Calculated properties

Within DFT-PBEsol, EuPb (P4/mmm, tetragonal) is found to have a 300 K current-weighted mean free path of conduction electrons of 7.5 nm and a current spin polarisation magnitude abs(P) of 0.0 %.